[rev-vdW-DF2] ruthenium(0001) carrying a quarter monolayer of oxygen in hcp hollows, (2×2), band of the Mo-O stretch of O bonded to Mo and two Ru (one mode per cell) at the reacting site after the step MoO2Cl2 → MoO2Cl* + Cl*, 1.0 nm² supercell (remark: the product may have lower forms): mean bond distance of the stretching bonds = 1.927 Å
[HSE06 on r²SCAN geometries] amorphous Ga-Zn-O with Ga:Zn = 2:1, O atom (bonded to 1 Ga and 2 Zn; 3.15 Å from the defect) at an O vacancy with one H 2.3 Å away (charge -1; as H on metal; the missing O was bonded to 2 Ga and 1 Zn; the metals nearest to the vacant site are Zn at 1.2 Å, Ga at 1.7 Å, Ga at 2.5 Å, Ga at 3.0 Å and Ga at 3.1 Å) (remark: such values missed their lab check; a learned potential made the glass; metals trap two of the electrons): C_Q (e²qQ/h) of ¹⁷O = 5.42 MHz
[DD-r²SCAN] monoclinic gallium(III) oxide, vacancy–Ca complex (V(O)–Ca(Ga)), Ga site: 4-fold O coordination, mean distance 1.84 Å, O site: 3-fold Ga coordination, mean distance 1.91 Å, net moment 1 μB (q = +2) and 0 μB (q = +1), metastable geometry for q = +1 (remark: such barriers missed their lab check, and real ones can be far lower): electron capture barrier Eb (classical, CCD, initial charge state q = +2) = 1.23 eV, Marcus activation energy for electron capture by the defect in charge state +2 = 1.40 eV
[ωB97M-V/SMD//B3LYP-D4 with no outer waters] aqueous conversion of [Zr(C3H7NO2)(OH)4(H2O)] (distorted octahedral, singlet, ligand bound by 1 carboxyl O, protonated at amine N) to [Zr(C3H6NO2)(OH)3(H2O)] (octahedral, singlet, ligand bound by 1 amine N and 1 carboxyl O), balanced by liquid water; ligand, in any protonation state: β-alaninate (remark: not checked against measurements): standard ΔG at 25 °C = -10.6 kJ/mol
[HSE06] HfO2/SiO2 on a (110)-oriented silicon substrate, Si atom (bonded to 3 O at 1.63 to 1.73 Å; 1.4 Å from the defect's centre; 0.9 Å into the amorphous SiO2 from the SiO2/HfO2 interface nearest the channel's upper face) at an O vacancy (charge 0; 1.0 Å into the amorphous SiO2 from the SiO2/HfO2 interface nearest the channel's upper face) in a stack (remark: one small model of the interface): Si IAO charge (ground state) = 1.08 e
[r²SCAN+rVV10] Al monomer at a close-packed step on Rh(100) (remark: this method missed its lab check on metal adatoms; the program warned about an electronic state; the slab's magnetism may be an artefact): ΔE_ads at the bottom of the step, from the free atom (negative for exothermic adsorption) = -5.977 eV
[RPBE//r²SCAN+rVV10] O-adsorbed InP(110) (θ = 2.0 O/nm², initially adsorbate-free surface), surface unit cell of 1.47 nm² (remark: a rebuilt layer, which a real surface needn't reach; r2SCAN+rVV10 missed its lab check on level shifts): ΔE_vac vs. the unmodified surface (referenced to the potential deep in the slab) = 0.01 eV
[B3LYP-D4/C-PCM] third transition state in the aqueous cleavage of the Si-Si bond of SiH3-SiH3 (a cluster model of silicon) by OH⁻, no further explicit waters, etchant at 1 mol/L, associative path; at this point: H transfer: Si(central)–Si(leaving) bond length = 4.051 Å, imaginary frequency (absolute value) = 1169 cm⁻¹
[rev-vdW-DF2] Mo in place of one Ta atom 3.3 Å below the N-terminated ε-TaN(10-11) surface (remark: this method missed its lab check on pure metals): Mo_Ta defect formation energy with chemical potentials from solid Mo and solid Ta = 1.23 eV
[PBE0-D3(BJ) on r²SCAN+rVV10 geometries] GeSe glass, reaction Ge-Ge + H2S → Ge-SH + H-Ge of one molecule with one Ge-Ge bond, representative 2.6 Å Ge–Ge bond, attacked Ge with 3 Se + 1 Ge neighbours, leaving Ge with 2 Se + 1 Ge at 94° and 103° to the bond (remark: barely checked against measurements; a learned potential made the glass; other bonds change too; probably about 0.2 eV too low, to judge by coupled cluster on molecules; includes the molecule's move from another atom, where it may react more easily; the attacked bond doesn't fully break): reaction barrier measured from the molecule's most stable state beside the bond = 1.27 eV
[ωB97M-V/SMD//B3LYP-D4] Si–O bond breaking by H2O in the presence of assisting H3PO4 in aqueous solution for Si(C6H5)(OH)2–OSiH3, a cluster model of a low-k film or silane monolayer, 3 added explicit waters, c(etchant) = 1 mol/L, associative path instead of the lowest path located (remark: this method missed its lab check): Gibbs free energy barrier at 25 °C (largest rise from the reactants or any preceding minimum) = 87.7 kJ/mol
[r²SCAN+rVV10//rev-vdW-DF2] SiH3SiHSiH3 adsorbed on the Co/Si-terminated (100) surface of CoSi at an acetylacetonate precoverage of 2.6 nm⁻², 1.56 nm² cell, acac: acetylacetonate (remark: the same calculation in rev-vdW-DF2 missed its lab check on clean surfaces; the slab's lower magnetic state isn't used; the clean surface's cell may differ in width): adsorption energy difference from the bare surface (positive if weaker) = 2.41 eV
[HSE06 ΔSCF on r²SCAN+rVV10 geometries] bare β-Si3N4(0001), F atom (in CF2; bonded to C; one of 2 alike) of reacted CF4 (split into CF2 (on N) and 2 × F (on Si)), coverage 0.67 per nm² (remark: not checked against measurements; the surface is metastable, as it has a lower form; other products may be lower): F 1s binding energy shift relative to F bonded to C in gas-phase CF4 = -1.81 eV
[r²SCAN+rVV10] phosphorus (space group Cmce), orthorhombic black phosphorus, a < c < b setting, relaxed uniaxial [010] tension: gap between the layers (at 0% tensile strain) = 3.223 Å, gap between the layers (at 1% tensile strain) = 3.276 Å, gap between the layers (at 2.5% tensile strain) = 3.355 Å, gap between the layers (at 5% tensile strain) = 3.489 Å
[DD-PBE0 on r²SCAN geometries] extra In atom in amorphous SiOₓ with x = 1.75, lowest-energy site per supercell, averaged over supercells (remark: not checked against measurements; the glass is a bond-switching model): transition level ε(+/0) measured from the VBM = 5.16 eV
[RPBE] threefold-coordinated Si atom with one dangling bond and three O neighbours, near the interface between SiO2 and Si(110), 4.3 Å into the amorphous SiO2 from interface 2, total charge 0, reaction: Si-H + H2O → Si-OH + H2 (remark: one path at one site in one model; may include a change elsewhere in the stack; the reactants have a lower arrangement; not checked against measurements): EIS − [E(neutral passivated site) + E(H2O, gas)] = 1.12 eV
[RPBE//rev-vdW-DF2] CH3CHOH adsorbed on (CH3)3CN-precovered Mo(110) with 2.9 (CH3)3CN per nm², 1.75 nm² surface supercell (remark: the same calculation in rev-vdW-DF2 missed its lab check on clean surfaces; the clean surface's cell may differ in width): adsorption energy difference from the bare surface (positive if weaker) = 1.00 eV
[HSE06 on r²SCAN geometries] InGaZnO4 in the amorphous phase, O atom (bonded to 2 In and 2 Zn; 2.70 Å from the defect) at interstitial H (charge -1; as H on metal; nearest metals In at 1.8 Å, In at 2.2 Å, Zn at 2.4 Å, Ga at 3.1 Å and Ga at 3.3 Å) (remark: such values missed their lab check; a learned potential made the glass; usually not the lowest form at this charge; includes a lasting rearrangement of the glass): C_Q (e²qQ/h) of ¹⁷O = 1.58 MHz
[RPBE on rescaled r²SCAN geometries] single N atom inserted into amorphous Ru37Ta37N26, average over simulation cells, lowest-energy site half occupied, in equilibrium with N2 treated as an ideal gas (remark: not checked against measurements; a learned potential made the glass): common logarithm of the gas pressure p (bar) at 25 °C = -15.3, common logarithm of the gas pressure p (bar) at 100 °C = -10.3, common logarithm of the gas pressure p (bar) at 400 °C = -1.7
[harmonic transition-state theory on optB88-vdW//rev-vdW-DF2] the reaction H2* → 2 H* on Ir(211) precovered with 14.6 F per nm², 1.09 nm² cell (remark: the same calculation in rev-vdW-DF2 missed its lab check on clean surfaces' barriers; the layer has a lower arrangement that the search missed; the layer rearranges into a higher form than its reference, and a lower one may exist; getting through the layer probably has a higher barrier): log₁₀ of the forward rate constant kf (s⁻¹) at 200 °C = 6.3, log₁₀ of the forward rate constant kf (s⁻¹) at 300 °C = 6.9, log₁₀ of the forward rate constant kf (s⁻¹) at 400 °C = 7.3, log10(sr) at 300 °C, with sr the reactive sticking coefficient without blocking by the layer = -4.2
[r²SCAN+rVV10] B- and P-doped silica glass with B:P:Si = 3:2:14 (simulated as Si28B6P4O75), reaction Si-O + CH3OH → Si-OCH3 + H-O of one molecule with one Si-O bond, attack on Si bonded to 4 O, cleaving one typical 1.61 Å bond to O that bridges 2 Si at 137° (remark: this method missed its lab check on reaction energies; the glass is a bond-switching model): ΔGr (T = 25 °C, pi = 1 bar for every gas) = 1.06 eV, ΔGr (T = 400 °C, pi = 1 bar for every gas) = 1.75 eV, ΔGr (T = 900 °C, pi = 1 bar for every gas) = 2.61 eV
[HSE06] HfZrO4 (space group Pc), N on O's site, on the O site with 2 Hf + 2 Zr neighbours at a mean 2.19 Å, net spin 0 μB at charge +5 and 1 μB at charge +4, in a metastable form at charge +5 (remark: it has rearranged away from the named sites; one charge is never the lowest (negative U); an unsure charge correction; a lower structure may be missing; such energies were too low in their lab check): vertical photoluminescence energy for electron capture at charge +5 = 3.83 eV
[LAK on r²SCAN geometries] amorphous In-Ga-O with In:Ga = 1:5, Ga atom (bonded to 5 O; to 4 O without the defect; 3.31 Å from the defect) at interstitial H (charge -1; as H on metal; nearest metals Ga at 1.5 Å, Ga at 2.2 Å, Ga at 2.6 Å, Ga at 3.2 Å and Ga at 3.3 Å) (remark: such values missed their lab check; a learned potential made the glass; usually not the lowest form at this charge): C_Q(⁷¹Ga) = -18.3 MHz
[optB88-vdW//rev-vdW-DF2] SiH3Cl* dissociation to SiH3* and Cl* on the Ni/Si-terminated NiSi(111) surface at a preadsorbed CO coverage of 8.6 nm⁻², 1.16 nm² surface supercell (remark: the same calculation in rev-vdW-DF2 missed its lab check on clean surfaces' barriers; the surface itself rearranges; the barrier may be too high, as the path starts above the reactants' lowest state; the layer rearranges into a higher form than its reference, and a lower one may exist): transition-state energy relative to the adsorbed reactant = 2.08 eV